Calculations on IrCp(CO)2 adsorbed on Ir(111) precovered with 7.4 O per nm² (supercell area of 1.61 nm²) with r2SCAN+rVV10//rev-vdW-DF2 (remark: the same calculation in rev-vdW-DF2 missed its lab check on clean surfaces; an adsorbate's ring lies on the surface, and has nearly left its metal; it binds differently on the clean surface) yield a change in adsorbate binding energy from the clean surface (positive = weakened, negative = strengthened) of 1.20 eV.
Calculations on the reaction SiH3CH3* → SiH2CH3* + H* on Si-terminated CoSi2(111) precovered with 1.3 iPr-amd per nm² (1.49 nm² cell, iPr-amd: N,N'-diisopropylacetamidinate) with RPBE//rev-vdW-DF2 (remark: the reactant is unbound in this method, so this means little) yield an activation energy from the adsorbed reactant of 1.66 eV.
Calculations on a Ga atom (bonded to 5 O at 1.90 to 2.10 Å) in a-InGaO (In:Ga = 2:1) (defect-free, melt-quenched sample 4) with r2SCAN (remark: such values missed their lab check; a learned potential made the glass) yield a ⁷¹Ga quadrupole coupling constant (C_Q) of 26.0 MHz and an asymmetry ηQ of the quadrupole coupling tensor of 0.26.
With HSE06 ΔSCF, we obtain for a Hf atom (bonded to 6 O at 1.97 to 2.73 Å; 2.1 Å from the defect's centre; 4.8 Å into the amorphous HfO2 from the other interface) at an O vacancy (charge +1; spin moment 1 μB; 5.5 Å into the amorphous HfO2 from the interface) in a stack of bilayer of a-HfO2 on top of a-SiO2 (remark: atoms' shifts narrowly missed their lab check; one small model of the interface; the mean of any spin-split line; the frozen core made Hf's shifts 21% too large in test molecules) a Hf 4f CLS vs. the same atom with the defect absent of -0.24 eV.
With rev-vdW-DF2, we obtain for the dissociation of adsorbed Ti(CH3)Cl3 into adsorbed Ti(CH2)Cl3 and H on the Si-terminated C54-TiSi2(111) surface precovered with 3.7 N(CH3)2/nm² (supercell area of 1.36 nm²) (remark: the barrier may be far too high, as the path may not begin at the reactant's lowest pose) a d(C–H) at the transition state for the bond being cleaved of 1.52 angstrom, an absolute value of the transition-state imaginary frequency, frozen slab of 933 cm-1, a Bader charge on the adsorbate in the transition state (net) of -1.19 e and a zero-point energy contribution to the forward activation barrier of -0.09 eV.
Calculations on the reaction MoOCl4 → MoOCl3* + Cl* (dissociative adsorption) on pristine Al(111) surface (1.10 nm² supercell) with RPBE//r2SCAN+rVV10 (remark: r2SCAN+rVV10 missed its lab check on barriers; a lower path may exist; a structure isn't fully relaxed; the saddle may be that of another motion) yield an activation barrier from the adsorbed state of 0.03 eV, an ETS relative to separated reactants of -1.67 eV and a reverse barrier height Eb,rev of 0.25 eV.
Calculations on ethanoic acid adsorbed on the clean (100) face of TiC (adsorbed without dissociation, 0.82/nm²) with r2SCAN+rVV10 yield a d_min(O_ads-Ti_surf) of 2.18 angstrom, a largest O-H bond length change, adsorbed minus free molecule of 0.062 angstrom, a largest C-O bond length change, adsorbed minus free molecule of -0.047 angstrom and a largest C-H bond length change, adsorbed minus free molecule of -0.005 angstrom.
Calculations on an O vacancy with added Cl near the interface of amorphous HfO2 on monolayer WSe2 (2.0 Å from interface 1 on the amorphous HfO2 side) with r2SCAN+rVV10 (remark: one site in one model; the defect moves or rebonds away from this site; includes a wider rearrangement of the stack; a lower structure may be missing; not checked against measurements) yield an E_pass with Cl2 molecules, EF at midgap of monolayer WSe2, negative means exothermic of -3.45 eV and a passivation reaction energy (negative if exothermic) from HCl, releasing 1/2 H2 (Fermi level at mid-gap of monolayer WSe2) of -2.49 eV.
Calculations on a Mg-for-Al substitution next to a Ga-for-Al substitution in theta-alumina (charge +1, spin 1, on the Al site with 4 O at a mean 1.77 Å and the Al site with 6 O at a mean 1.93 Å, about C1 symmetry, nucleus: Mg with 6 O at 1.94 to 2.12 Å, part of the defect, 2.12 Å from the atom with the most spin) with HSE06 (remark: the isotropic part lacks core polarization) yield a principal value of A(²⁵Mg) with the lowest magnitude of 1.67 MHz, an intermediate-magnitude principal value of the ²⁵Mg hyperfine tensor of 1.87 MHz and a largest-magnitude principal value of the ²⁵Mg hyperfine tensor of 2.15 MHz.
Calculations on the TiN/o-ZrO2/TiN stack in short circuit ((001)-oriented Pca2_1 film, Ti-terminated (111) electrodes) (8 cation planes thick, rock-salt TiN strained to fit the film, abrupt single-domain model, polarization counted from cubic fluorite, with 1/2 H added for each outermost cation at its top interface, polarized away from the top interface) with PBEsol with a finer k-mesh on r2SCAN+rVV10 geometries (remark: the same calculation in HSE06 missed its lab check; a band edge is near the Fermi level in r2SCAN+rVV10, so carriers may spill into the film; electrons in the film probably pin an interface's barrier) yield an electron Schottky barrier height with polarization pointing away from the interface of 0.61 eV, an electron SBH at the interface on the head side of the polarization vector of 0.26 eV, a hole Schottky barrier height with polarization pointing away from the interface of 3.26 eV and a hole injection barrier at the electrode to which the polarization points of 3.60 eV.
With PBEsol, we obtain for diffusion of interstitial Co in fluorite calcium fluoride (path: the lowest for long-range travel, charge +1) (remark: the supercell may bias an open shell's anisotropy; not checked against measurements) a ΔP_min, lowest principal value of the transition-state elastic dipole tensor less the orientational average of the ground-state one (P > 0 for expansion) of 1.3 eV, a ΔP2 (ΔP1 ≤ ΔP2 ≤ ΔP3), principal values of the saddle-point elastic dipole minus the orientation-averaged ground-state dipole, positive = expansive of 8.2 eV and a max. principal value of the migration dipole tensor, transition state minus orientational average of the ground state (> 0 for expansion) of 13.3 eV.
With PBE0-D3(BJ)/SMD//B3LYP-D4, we obtain for Si-H bond scission in Si(SiH3)2(OH)-H by F⁻ and NH4⁺ in aqueous solution (model of silicon) (associative route in 1 M pre-associated etchant with 3 extra explicit solvent waters) (remark: this method missed its lab check) a ΔG(separated reactants → reactant complex) at 25 °C of 12.5 kJ mol⁻¹, an activation free energy from the separated reactants to the first transition state (Si–F bond formation) at 25 °C of 43.7 kJ mol⁻¹, a free energy ΔG of the reaction intermediate referenced to infinitely separated reactants (adduct, 25 °C) of 37.7 kJ mol⁻¹, a G_rel of the second TS (Si–H bond rupture with H transfer, 25 °C, zero at the isolated reactants) of 64.1 kJ mol⁻¹ and a G(product complex) − G(separated reactants) at 25 °C of -42.2 kJ mol⁻¹.